Relaxed structures from a DFT study of Ni on Ga's site at the Ga core of the 30° Shockley partial in GaAs (F-43m)

They can include metastable forms and reference structures, such as a clean host or a free molecule. Learned potentials proposed many of the starting structures, and made any amorphous part.

The defect in the dipole's cell (As288Ga287Ni, charge -2, net moment 1 μB), relaxed in r2SCAN:
576
Lattice="21.4436 -19.6645 0.9696 20.3312 19.6645 -0.8532 0 0 16.0337" pbc="T T T"
As 12.496 9.409 -0.355
Ga 28.722 10.22 -0.292
As 17.2 6.132 -0.18
As 24.156 6.116 -0.152
Ga 26.465 6.935 -0.209
As 19.492 9.393 -0.163
As 26.424 9.39 -0.213
Ga 14.832 10.218 -0.23
Ga 21.81 10.205 -0.159
As 14.856 12.677 -0.203
Ga 24.116 13.479 -0.153
As 21.92 2.848 -0.067
Ga 17.267 3.68 -0.114
Ga 24.237 3.656 -0.095
Ga 19.524 6.938 -0.149
As 21.807 12.662 -0.124
Ga 17.186 13.489 -0.132
As 24.138 15.935 -0.078
As 17.251 15.945 -0.049
Ga 19.579 16.778 -0.022
As 12.97 -0.455 0.143
Ga 15.217 0.414 0.056
Ga 22.034 0.392 0.054
Ga 12.988 -2.917 0.288
Ga 26.877 -2.762 0.259
As 29.297 -6.921 0.408
As 31.628 -3.57 0.409
Ga 10.729 -6.306 0.468
Ga 31.624 -6.038 0.502
As 10.757 -3.895 0.475
As 8.391 -7.008 0.592
Ga 6.1 -2.898 0.718
Ga 33.976 -2.811 0.86
As 6.14 -0.422 0.858
Ga 3.902 0.448 0.964
As 41.223 -0.422 1.095
Ga 38.928 0.408 1.153
As 4.218 2.891 1.201
As 34.135 -0.367 1.264
Ga 6.579 3.695 1.266
As 6.635 6.152 1.369
Ga 34.451 3.727 1.491
As 34.512 6.176 1.525
As 32.161 2.963 1.645
Ga 8.981 6.941 1.559
Ga 11.33 10.264 1.622
As 11.428 2.812 1.685
As 13.692 6.131 1.725
Ga 29.899 6.98 1.653
As 29.889 9.427 1.687
As 9.583 -0.619 1.765
As 29.959 -0.425 1.839
Ga 27.708 3.641 1.764
Ga 13.746 3.676 1.801
As 27.618 6.118 1.78
Ga 16.022 6.945 1.809
As 16.004 9.401 1.787
As 22.963 9.387 1.841
Ga 18.33 10.213 1.839
Ga 25.273 10.201 1.801
As 25.263 12.655 1.832
As 25.39 2.846 1.914
As 18.436 2.856 1.915
Ga 20.755 3.664 1.923
As 20.684 6.12 1.864
Ga 23.002 6.93 1.851
As 18.342 12.669 1.874
Ga 20.661 13.488 1.891
Ga 25.524 0.379 1.988
As 20.711 15.944 1.973
Ga 23.025 16.778 1.955
As 16.278 -0.416 2.117
As 23.209 -0.419 2.064
Ga 11.766 0.399 2.077
Ga 18.58 0.406 2.075
As 18.723 -16.79 2.201
Ga 21.032 -15.956 2.171
As 21.101 -13.501 2.248
As 21.043 -3.686 2.195
Ga 16.41 -2.869 2.219
Ga 23.359 -2.866 2.191
Ga 16.481 -12.679 2.306
Ga 23.42 -12.678 2.26
As 16.495 -10.226 2.332
As 23.447 -10.223 2.289
Ga 18.802 -9.408 2.289
Ga 25.772 -9.401 2.334
As 18.786 -6.955 2.274
As 25.77 -6.949 2.308
Ga 21.099 -6.136 2.258
As 14.116 -3.705 2.308
As 28.072 -3.663 2.286
Ga 32.081 0.606 2.339
Ga 14.153 -6.16 2.351
Ga 28.095 -6.105 2.384
Ga 9.557 -3.009 2.407
Ga 30.395 -2.754 2.36
As 30.449 -10.25 2.487
Ga 11.87 -9.448 2.461
As 11.86 -7.001 2.493
As 32.793 -6.93 2.541
Ga 7.234 -6.201 2.612
As 7.251 -3.754 2.667
Ga 7.494 0.419 2.746
Ga 35.133 -6.144 2.759
As 35.189 -3.69 2.841
Ga 37.539 -2.889 2.933
As 2.834 -0.421 2.972
Ga 0.547 0.422 3.031
As 37.776 -0.434 3.136
Ga 35.481 0.362 3.221
As 7.795 2.833 3.258
As 35.602 2.852 3.445
Ga 10.17 3.593 3.61
As 10.164 6.077 3.597
Ga 33.364 6.974 3.55
Ga 31.061 3.817 3.66
As 31.04 6.242 3.663
Ga 12.495 6.935 3.703
As 12.496 9.407 3.654
Ga 28.735 10.218 3.711
As 28.826 2.826 3.801
As 14.929 2.853 3.849
As 17.194 6.124 3.83
Ga 26.472 6.938 3.785
As 19.493 9.392 3.845
As 26.431 9.396 3.794
Ga 14.829 10.222 3.779
Ga 21.812 10.208 3.849
As 14.849 12.683 3.807
Ga 28.94 0.322 3.922
As 21.922 2.851 3.94
Ga 17.259 3.669 3.899
Ga 24.233 3.661 3.9
As 24.162 6.121 3.854
Ga 19.519 6.935 3.86
As 21.819 12.667 3.882
Ga 17.179 13.49 3.881
Ga 24.131 13.488 3.854
As 24.182 15.949 3.927
As 17.235 15.945 3.969
Ga 19.56 16.776 3.991
As 19.762 -0.418 4.074
As 26.624 -0.419 4.064
Ga 15.059 0.409 4.091
Ga 22.061 0.398 4.053
As 22.18 -16.78 4.168
Ga 17.561 -15.969 4.221
Ga 24.508 -15.947 4.182
As 17.577 -3.691 4.22
As 24.535 -3.688 4.223
Ga 19.881 -2.869 4.189
Ga 26.861 -2.857 4.247
As 12.733 -0.435 4.2
As 17.63 -13.508 4.292
As 24.581 -13.493 4.267
Ga 19.939 -12.684 4.26
Ga 26.913 -12.675 4.332
As 19.96 -10.227 4.29
Ga 15.34 -9.418 4.348
Ga 22.277 -9.407 4.289
As 15.324 -6.967 4.34
As 22.265 -6.954 4.272
Ga 17.628 -6.144 4.28
Ga 24.587 -6.136 4.296
Ga 12.94 -2.885 4.3
As 13.043 -10.249 4.432
As 26.95 -10.216 4.352
As 29.302 -6.927 4.413
As 31.677 -3.6 4.419
Ga 29.286 -9.394 4.464
Ga 10.669 -6.145 4.485
Ga 31.639 -6.067 4.518
As 10.637 -3.663 4.499
As 8.383 -6.995 4.6
Ga 6.17 -2.899 4.72
As 6.417 -0.434 4.816
Ga 32.227 0.632 4.829
Ga 34.039 -2.855 4.862
Ga 4.09 0.421 4.935
As 41.151 -0.422 5.121
Ga 38.858 0.413 5.189
As 4.247 2.878 5.199
As 34.367 -0.435 5.256
Ga 6.594 3.684 5.259
As 6.645 6.145 5.366
Ga 34.493 3.74 5.472
As 34.525 6.185 5.535
As 32.214 2.963 5.617
Ga 8.986 6.938 5.561
Ga 11.334 10.255 5.635
As 11.385 2.789 5.716
As 13.679 6.113 5.738
Ga 29.9 6.991 5.694
As 29.886 9.434 5.706
Ga 13.726 3.65 5.819
Ga 27.685 3.656 5.796
As 27.616 6.123 5.786
Ga 16.013 6.935 5.817
As 16 9.393 5.793
As 22.962 9.385 5.85
Ga 18.328 10.207 5.845
Ga 25.272 10.195 5.809
As 25.257 12.648 5.847
As 30.233 -0.364 5.949
As 25.379 2.849 5.918
As 18.442 2.856 5.922
Ga 20.758 3.666 5.931
As 20.686 6.12 5.871
Ga 23.002 6.929 5.857
As 18.345 12.664 5.877
Ga 20.664 13.487 5.894
Ga 23.033 16.785 5.947
As 20.719 15.945 5.97
As 16.302 -0.422 6.067
As 23.197 -0.422 6.086
Ga 18.596 0.405 6.051
Ga 25.498 0.391 6.057
As 18.708 -16.787 6.211
Ga 21.022 -15.954 6.182
As 21.042 -3.685 6.209
Ga 16.411 -2.874 6.213
Ga 23.359 -2.871 6.208
As 21.096 -13.498 6.257
Ga 16.492 -12.672 6.313
Ga 23.415 -12.671 6.269
As 16.498 -10.22 6.345
As 23.448 -10.217 6.297
Ga 18.806 -9.405 6.301
Ga 25.776 -9.397 6.344
As 18.786 -6.952 6.288
As 25.777 -6.942 6.317
Ga 14.158 -6.165 6.345
Ga 21.099 -6.137 6.271
As 14.118 -3.71 6.286
As 28.081 -3.654 6.295
Ga 30.416 -2.785 6.329
Ga 11.625 0.387 6.273
Ga 11.871 -9.452 6.436
As 11.862 -7.007 6.434
Ga 28.11 -6.109 6.389
As 30.452 -10.254 6.495
As 32.796 -6.942 6.56
Ga 7.228 -6.215 6.63
Ga 9.523 -3.007 6.624
As 7.225 -3.772 6.713
Ga 35.133 -6.148 6.78
As 35.184 -3.691 6.882
As 2.872 -0.412 6.91
Ga 7.351 0.44 6.947
Ga 37.529 -2.879 6.957
Ga 0.58 0.424 6.984
As 37.708 -0.419 7.19
As 9.515 -0.613 7.255
Ga 35.405 0.435 7.312
As 7.757 2.859 7.287
As 35.592 2.896 7.468
Ga 10.148 3.609 7.633
As 10.155 6.087 7.609
Ga 33.363 6.984 7.56
Ga 31.083 3.715 7.659
As 31.063 6.174 7.667
Ga 12.493 6.933 7.713
As 12.499 9.402 7.664
Ga 28.723 10.216 7.724
As 28.81 2.875 7.827
As 17.199 6.132 7.837
Ga 26.465 6.923 7.802
As 26.426 9.381 7.801
Ga 14.834 10.215 7.787
As 14.86 12.673 7.814
Ga 29.017 0.427 7.922
As 14.95 2.852 7.856
Ga 17.266 3.68 7.904
Ga 24.233 3.658 7.922
As 24.155 6.116 7.864
Ga 19.522 6.939 7.868
As 19.491 9.393 7.854
Ga 21.809 10.206 7.858
As 21.806 12.663 7.893
Ga 17.19 13.488 7.884
Ga 24.115 13.481 7.862
As 24.137 15.937 7.938
As 21.92 2.848 7.951
As 17.257 15.943 7.969
Ga 19.584 16.779 7.995
As 19.731 -0.415 8.091
As 26.706 -0.406 8.055
Ga 15.215 0.413 8.075
Ga 22.041 0.394 8.078
As 22.189 -16.78 8.166
Ga 17.567 -15.963 8.238
Ga 24.516 -15.949 8.179
As 17.563 -3.685 8.231
As 24.548 -3.678 8.233
Ga 19.871 -2.866 8.2
As 12.968 -0.455 8.161
As 17.632 -13.503 8.304
As 24.585 -13.494 8.267
Ga 19.941 -12.681 8.272
Ga 26.919 -12.685 8.334
As 19.966 -10.224 8.3
Ga 22.282 -9.403 8.3
As 22.273 -6.949 8.281
Ga 17.618 -6.139 8.291
Ga 24.597 -6.13 8.306
Ga 12.987 -2.918 8.305
Ga 26.876 -2.852 8.266
As 13.024 -10.226 8.442
As 26.951 -10.223 8.36
Ga 15.331 -9.415 8.358
As 15.31 -6.961 8.351
As 29.297 -6.93 8.426
As 31.647 -3.587 8.425
Ga 29.286 -9.399 8.472
Ga 10.728 -6.308 8.484
Ga 31.629 -6.063 8.522
As 10.756 -3.897 8.492
As 8.391 -7.011 8.609
Ga 6.1 -2.897 8.735
Ga 34.002 -2.81 8.877
As 6.139 -0.422 8.875
Ga 3.901 0.448 8.98
As 41.229 -0.422 9.109
Ga 38.936 0.41 9.165
As 4.217 2.891 9.218
As 34.168 -0.368 9.275
Ga 6.578 3.695 9.283
As 6.635 6.151 9.387
Ga 34.477 3.738 9.512
As 34.521 6.184 9.546
Ga 8.981 6.94 9.577
Ga 11.332 10.257 9.639
As 11.427 2.812 9.703
As 32.182 2.99 9.678
As 13.692 6.129 9.744
Ga 29.907 6.984 9.685
As 29.889 9.429 9.706
As 9.581 -0.62 9.782
Ga 13.746 3.675 9.819
As 27.621 6.127 9.801
Ga 16.022 6.945 9.827
As 16.004 9.401 9.806
Ga 25.272 10.202 9.813
As 25.262 12.656 9.846
As 18.437 2.856 9.932
As 25.389 2.851 9.935
Ga 20.755 3.665 9.944
Ga 27.695 3.662 9.87
As 20.684 6.12 9.88
Ga 23 6.929 9.871
As 22.963 9.386 9.857
Ga 18.33 10.213 9.857
As 18.342 12.669 9.892
Ga 20.661 13.488 9.908
As 30.039 -0.399 9.993
As 20.712 15.945 9.992
Ga 23.025 16.779 9.973
As 16.28 -0.415 10.135
As 23.237 -0.416 10.083
Ga 11.765 0.398 10.094
Ga 18.583 0.406 10.095
Ga 25.553 0.396 10.069
As 18.726 -16.789 10.217
Ga 21.034 -15.955 10.187
As 21.05 -3.681 10.213
Ga 16.41 -2.868 10.236
Ga 23.369 -2.865 10.222
As 21.102 -13.499 10.265
Ga 16.489 -12.673 10.324
Ga 23.421 -12.677 10.277
As 16.499 -10.221 10.349
As 23.449 -10.221 10.307
Ga 18.807 -9.404 10.307
As 18.79 -6.951 10.291
As 25.771 -6.947 10.329
Ga 21.104 -6.133 10.277
As 14.116 -3.704 10.324
As 28.06 -3.666 10.319
Ga 25.774 -9.401 10.352
Ga 14.154 -6.16 10.368
Ga 28.1 -6.117 10.405
Ga 9.556 -3.009 10.424
Ga 30.388 -2.804 10.353
Ga 32.181 0.649 10.392
As 30.449 -10.251 10.507
Ga 11.872 -9.447 10.48
As 11.86 -7.001 10.51
As 32.797 -6.937 10.561
Ga 7.234 -6.201 10.628
As 7.25 -3.755 10.684
Ga 35.137 -6.148 10.775
Ga 7.493 0.419 10.763
As 35.195 -3.694 10.86
Ga 37.546 -2.89 10.95
As 2.833 -0.42 10.99
Ga 0.546 0.423 11.049
As 37.797 -0.437 11.15
Ga 35.509 0.362 11.241
As 7.795 2.833 11.275
As 35.609 2.852 11.468
Ga 10.169 3.593 11.627
As 10.164 6.077 11.614
Ga 33.369 6.979 11.573
Ga 31.075 3.826 11.706
As 31.046 6.25 11.692
Ga 12.495 6.935 11.721
As 12.496 9.407 11.672
Ga 28.736 10.22 11.731
As 17.194 6.124 11.847
Ga 26.467 6.95 11.81
As 26.429 9.404 11.805
Ga 14.829 10.223 11.797
As 14.848 12.683 11.826
As 14.93 2.854 11.866
As 28.834 2.857 11.868
Ga 17.259 3.669 11.916
Ga 24.236 3.659 11.942
As 24.162 6.119 11.87
Ga 19.519 6.935 11.878
As 19.493 9.392 11.862
Ga 21.812 10.208 11.866
As 21.818 12.667 11.899
Ga 17.179 13.49 11.898
Ga 24.131 13.488 11.87
As 24.182 15.949 11.944
As 21.924 2.851 11.956
As 17.234 15.945 11.989
Ga 19.559 16.777 12.009
As 19.777 -0.415 12.089
As 26.662 -0.401 12.124
Ga 15.059 0.409 12.108
Ga 22.082 0.398 12.082
Ga 28.979 0.367 12.087
As 22.18 -16.779 12.186
Ga 17.566 -15.968 12.24
Ga 24.507 -15.946 12.199
As 17.58 -3.689 12.236
As 24.544 -3.678 12.249
Ga 19.884 -2.867 12.208
As 12.732 -0.434 12.216
As 17.634 -13.506 12.311
As 24.581 -13.491 12.285
Ga 19.942 -12.681 12.278
Ga 26.913 -12.673 12.35
As 19.964 -10.224 12.308
Ga 22.28 -9.402 12.308
As 22.27 -6.949 12.291
Ga 17.63 -6.141 12.297
Ga 24.593 -6.127 12.32
Ga 12.94 -2.884 12.317
Ga 26.871 -2.841 12.3
As 26.951 -10.213 12.371
Ga 15.343 -9.415 12.366
As 15.326 -6.964 12.357
As 29.301 -6.918 12.438
As 31.658 -3.58 12.432
As 13.046 -10.245 12.451
Ga 29.285 -9.388 12.483
Ga 10.67 -6.144 12.502
Ga 31.635 -6.051 12.524
As 10.637 -3.662 12.516
As 8.383 -6.993 12.617
Ga 6.169 -2.899 12.737
As 6.416 -0.434 12.833
Ga 34.035 -2.847 12.868
Ga 32.237 0.597 12.867
Ga 4.089 0.422 12.953
As 41.152 -0.422 13.141
Ga 38.859 0.413 13.213
As 4.246 2.879 13.216
As 34.394 -0.436 13.267
Ga 6.594 3.685 13.276
As 6.645 6.146 13.383
Ga 34.486 3.739 13.493
As 32.22 2.945 13.646
As 34.527 6.185 13.556
Ga 8.986 6.941 13.578
Ga 11.33 10.266 13.647
As 11.386 2.789 13.733
Ga 29.898 6.997 13.725
As 29.888 9.44 13.725
Ga 13.726 3.652 13.836
As 13.679 6.114 13.756
As 27.61 6.151 13.803
Ga 16.014 6.936 13.834
As 16 9.394 13.81
Ga 25.272 10.197 13.826
As 18.443 2.856 13.937
As 25.392 2.85 13.942
Ga 27.698 3.693 13.884
As 20.687 6.12 13.887
Ga 23.004 6.928 13.876
As 22.962 9.385 13.865
Ga 18.329 10.207 13.863
As 25.257 12.649 13.862
As 18.344 12.664 13.895
Ga 20.663 13.487 13.911
Ga 20.76 3.664 13.951
As 20.718 15.944 13.988
Ga 23.032 16.784 13.965
As 16.304 -0.421 14.08
As 23.222 -0.413 14.11
As 30.285 -0.256 14.089
Ga 18.599 0.406 14.064
As 18.709 -16.787 14.231
Ga 21.023 -15.953 14.2
As 21.045 -3.682 14.226
Ga 16.412 -2.873 14.229
Ga 23.361 -2.861 14.236
Ga 25.544 0.389 14.159
As 21.098 -13.497 14.275
Ga 16.492 -12.672 14.331
Ga 23.417 -12.667 14.287
As 23.451 -10.212 14.315
Ga 18.806 -9.403 14.318
As 18.787 -6.951 14.305
As 25.785 -6.929 14.338
Ga 21.101 -6.133 14.29
As 14.119 -3.709 14.302
As 28.097 -3.615 14.335
Ga 30.42 -2.681 14.336
Ga 11.626 0.387 14.29
As 16.5 -10.219 14.362
Ga 25.779 -9.386 14.363
Ga 14.159 -6.162 14.362
Ga 28.114 -6.071 14.413
As 30.451 -10.25 14.512
Ga 11.873 -9.448 14.455
As 11.864 -7.004 14.451
As 32.788 -6.928 14.573
Ga 7.228 -6.214 14.647
Ga 9.523 -3.007 14.641
As 7.225 -3.771 14.73
Ga 35.127 -6.142 14.796
As 35.171 -3.688 14.897
As 2.87 -0.413 14.928
Ga 37.518 -2.878 14.972
Ga 0.578 0.423 15.005
Ga 7.351 0.44 14.963
As 37.702 -0.418 15.212
As 9.516 -0.612 15.272
Ga 35.394 0.432 15.341
As 7.757 2.86 15.304
As 35.588 2.894 15.488
Ga 10.149 3.611 15.649
As 10.155 6.089 15.625
Ga 33.348 6.978 15.576
Ga 31.002 3.671 15.667
As 31.057 6.149 15.683
Ga 12.491 6.939 15.729
As 28.783 2.735 15.813
Ni 29.021 0.43 15.928
As 14.95 2.853 15.872
As 19.725 -0.416 16.104
As 26.84 -0.323 16.117
As 22.189 -16.78 16.185
Ga 24.516 -15.948 16.196
As 17.561 -3.686 16.247
As 24.56 -3.665 16.249
Ga 19.868 -2.867 16.215
Ga 17.562 -15.965 16.258
As 17.631 -13.505 16.322
As 24.585 -13.494 16.284
Ga 19.939 -12.682 16.289
As 19.965 -10.225 16.316
Ga 22.281 -9.401 16.316
As 22.275 -6.948 16.298
Ga 17.616 -6.14 16.307
Ga 24.596 -6.114 16.323
Ga 26.919 -12.683 16.351
As 26.952 -10.22 16.376
Ga 15.328 -9.417 16.374
As 15.309 -6.962 16.368
As 13.022 -10.23 16.459
Ga 29.284 -9.39 16.487
